Simulation summary

## cyclo[CH(SiH₃)CHCHCHCH](ads) on CoSi₂(110), Co/Si-terminated
rev-vdW-DF2 results
shortest bond from adsorbate C to surface Si: 1.97 Å
shortest bond from adsorbate C to surface Co: 2.11 Å
Si-H bond length within the adsorbate: 1.49 Å
Si-C bond length within the adsorbate: 1.90 Å
longest C-C bond length within the adsorbate: 1.55 Å